Computed values

| Formula | Symmetry | Theory | Result |
|---|---|---|---|
| ZnRbP3O9 | R32, #155 | r2SCAN | me* in the ab plane 0.53 m0; electron effective mass along the c axis 0.54 m0 |
| rhombohedral cobalt hexafluorozirconate | - | r2SCAN+U | me* in the ab plane 22 m0 |